{"compound": "the aqueous equilibrium [Ni(H2O)6]²⁺ + C3H4N2 ⇌ [Ni(C3H4N2)(H2O)5]²⁺ + H2O", "system": "ligand, in any protonation state: pyrazole", "method": "r2SCAN-D4/SMD//B3LYP-D4 with 12 explicit outer waters", "remark": "the same calculation in ωB97M-V/SMD missed its lab check; the method's mean absolute error on like measurements is 1.9 log units", "log10 of the binding constant at 25 °C": 5.4}
{"compound": "reaction of [Hg(H₂O)₆]²⁺ with C₃H₄N₂ in water to give [Hg(C₃H₄N₂)(H₂O)₅]²⁺ and H₂O", "system": "ligand, in any protonation state: pyrazole", "method": "LC-ωPBE-D3(BJ)/SMD//B3LYP-D4 with no outer waters", "remark": "the same calculation in ωB97M-V/SMD missed its lab check; the method's mean absolute error on like measurements is 8.8 log units", "log10 of the binding constant at 25 °C": 6.3}
{"compound": "[Ga(H₂O)₆]³⁺ + C₅H₅N ⇌ [Ga(C₅H₅N)(H₂O)₅]³⁺ + H₂O in water", "system": "ligand, in any protonation state: pyridine", "method": "r2SCAN-D4/SMD//B3LYP-D4 with 12 explicit outer waters", "remark": "the same calculation in ωB97M-V/SMD missed its lab check; the method's mean absolute error on like measurements is 1.9 log units", "log10 of the binding constant at 25 °C": 3.6}
{"compound": "[Zn(H₂O)₆]²⁺ + C₄H₄O₅²⁻ = [Zn(C₄H₄O₅)(H₂O)₅] + H₂O (aqueous)", "system": "ligand, in any protonation state: L-malate", "method": "LC-ωPBE-D3(BJ)/SMD//B3LYP-D4 with no outer waters", "remark": "the same calculation in ωB97M-V/SMD missed its lab check; the method's mean absolute error on like measurements is 8.8 log units", "log10 of the binding constant at 25 °C": 10.4}
{"compound": "aqueous-phase ligand exchange [Ni(C₃H₂O₄)(H₂O)₄] + C₃H₂O₄²⁻ → [Ni(C₃H₂O₄)₂(H₂O)₂]²⁻ + 2 H₂O", "system": "ligand, in any protonation state: malonate", "method": "r2SCAN-D4/SMD//B3LYP-D4 with no outer waters", "remark": "the same calculation in ωB97M-V/SMD missed its lab check; the method's mean absolute error on like measurements is 8.8 log units", "log10 of the binding constant at 25 °C": 10.1}
{"compound": "reaction of [Pb(NH₃)₃(H₂O)₂]²⁺ with NH₃ in water to give [Pb(NH₃)₄(H₂O)]²⁺ and H₂O", "method": "ωB97M-V/SMD//B3LYP-D4 with no outer waters", "remark": "this method missed its lab check; the method's mean absolute error on like measurements is 8.1 log units", "log10 of the binding constant at 25 °C": 0.4, "standard Gibbs energy of reaction at 25 °C [kJ/mol]": -2.4}
{"compound": "Ba(H₂O)₉²⁺ + Cl⁻ = BaCl(H₂O)₇⁺ + 2 H₂O (aqueous)", "method": "PBE0-D3(BJ)/SMD//B3LYP-D4 with no outer waters", "remark": "the same calculation in ωB97M-V/SMD missed its lab check; the method's mean absolute error on like measurements is 8.8 log units", "log10 of the binding constant at 25 °C": 5.4}
{"compound": "the aqueous equilibrium [Cu(H2O)6]²⁺ + H3SiO4⁻ ⇌ [Cu(H3SiO4)(H2O)5]⁺ + H2O", "system": "ligand, in any protonation state: silicate", "method": "LC-ωPBE-D3(BJ)/SMD//B3LYP-D4 with no outer waters", "remark": "the same calculation in ωB97M-V/SMD missed its lab check; the method's mean absolute error on like measurements is 8.8 log units", "log10 of the binding constant at 25 °C": 12.8}
{"compound": "complexation reaction [NbCl₅(H₂O)] + Cl⁻ ⇌ [NbCl₆]⁻ + H₂O in aqueous solution", "method": "r2SCAN-D4/SMD//B3LYP-D4 with no outer waters", "remark": "the same calculation in ωB97M-V/SMD missed its lab check; the method's mean absolute error on like measurements is 8.8 log units", "log10 of the binding constant at 25 °C": 11.2}
{"compound": "ligand substitution [Co(H₂O)₆]³⁺ + C₅H₇O₂⁻ → [Co(C₅H₇O₂)(H₂O)₄]²⁺ + 2 H₂O in water", "system": "ligand, in any protonation state: acetylacetonate", "method": "LC-ωPBE-D3(BJ)/SMD//B3LYP-D4 with no outer waters", "remark": "the same calculation in ωB97M-V/SMD missed its lab check; the method's mean absolute error on like measurements is 8.8 log units; a ligand is largely a radical, so the oxidation state is only formal", "log10 of the binding constant at 25 °C": 38.2}
{"compound": "substitution of C₅H₈NO₂⁻ for H₂O in aqueous [Fe(H₂O)₆]³⁺ to form [Fe(C₅H₉NO₂)(OH)(H₂O)₄]²⁺", "system": "ligand, in any protonation state: L-prolinate", "method": "r2SCAN-D4/SMD//B3LYP-D4 with no outer waters", "remark": "the same calculation in ωB97M-V/SMD missed its lab check; the method's mean absolute error on like measurements is 8.8 log units", "log10 of the binding constant at 25 °C": 28.5}
{"compound": "substitution of C₂H₂N₃⁻ for H₂O in aqueous [In(H₂O)₆]³⁺ to form [In(C₂H₃N₃)(OH)(H₂O)₄]²⁺", "system": "ligand, in any protonation state: 1,2,3-triazole", "method": "PBE0-D3(BJ)/SMD//B3LYP-D4 with no outer waters", "remark": "the same calculation in ωB97M-V/SMD missed its lab check; the method's mean absolute error on like measurements is 8.8 log units", "log10 of the binding constant at 25 °C": 16.7}